A surface Rh atom (bonded to 9 Rh, and to Ta of the adsorbate; 0.1 Å above the adsorbate-free surface's top heavy atom) beside the adsorbed product of the step TaCl5 → TaCl4* + Cl* on bare Rh(111) (coverage 1.01 per nm²) was studied in r²SCAN ΔSCF on r²SCAN+rVV10 geometries (remark: its lab check passed, but had no case like this; the product may have lower forms), where its Rh 3d5/2 BE (vs. E<sub>F</sub>, one-point calibration to experiment) equals 307.39 eV, its Rh 3d5/2 core-level shift with respect to the substrate line equals 0.17 eV, its ΔBE_initial(Rh 3d5/2) vs. substrate peak equals -0.21 eV and its Rh 3d5/2 core-level shift from the substrate line (final-state part only) equals 0.38 eV.